r²SCAN+rVV10 gives a Cl atom (bonded to Si; one of 2 alike) of intact adsorbed Si2Cl6 on bare W(110) (coverage 0.88 per nm²) (remark: at best metastable, as a reacted form is lower) a Cl-Si bond distance of 2.03 Å and a z coordinate relative to the highest non-hydrogen atom of the slab without adsorbate of 5.6 Å.